Compound & Space group & System & Theory & Average distance between C and its 6 nearest neighbours [angstrom] & Average distance between Si and its 6 nearest neighbours [angstrom] \\
\hline
Cd₂Ti₄SiC & P2/m, no. 10 & periodic 1/1 multilayer & r²SCAN & 2.120 & 2.450 \\